- eldfellite (sodium iron(III) sulfate): r2SCAN+U shifted to the HSE06 gap refractive index n for 589 nm light polarised at 9° to the c axis 1.75, index of refraction at 589 nm along a principal axis tilted 7° from b 1.76, principal refractive index at 589 nm (12° from a) 1.77
- Mg₃Ag₃Ga₂ (P6̄2m, No. 189): r2SCAN meta-GGA partial DOS of Ag 4d states at E_F per eV and Ag atom 0.031, partial DOS of Ga 4s states at E_F per eV and Ga atom 0.064, partial DOS of Ga 4p states at E_F per eV and Ga atom 0.47
- MgPd5S (P4/mmm): HSE06 hybrid DFT calculated E_g 0.0 eV
- La₅In₂Sb (I4/mcm, No. 140): r2SCAN meta-GGA partial DOS of La 5d states at E_F per eV and La atom 1.19, partial DOS of La 4f states at E_F per eV and La atom 0.11, partial DOS of In 5s states at E_F per eV and In atom 0.019, partial DOS of In 5p states at E_F per eV and In atom 0.29, partial DOS of Sb 5s states at E_F per eV and Sb atom 0.011, partial DOS of Sb 5p states at E_F per eV and Sb atom 0.11